compound, space group, functional, electronic DOS at the Fermi energy [per eV per atom]
Ti2RuGa2, P4/mbm, DFT (r2SCAN), 0.18
Sc3ZrZn4, P4/mmm, DFT (r2SCAN), 0.71
Bi2Sn5S8, P-3m1, r2SCAN+rVV10, 0.010
Sr3Ni4Cu2P6, Immm, DFT (r2SCAN), 0.50
Ag2Au4Zn5, C2/m, DFT (r2SCAN), 0.27
Ba4ZnGa3, Pmm2, DFT (r2SCAN), 0.77
Ti4WCo5, P4/mmm, DFT (r2SCAN), 0.54
Ba2LaZrO6, C2/m, DFT (r2SCAN), 0.66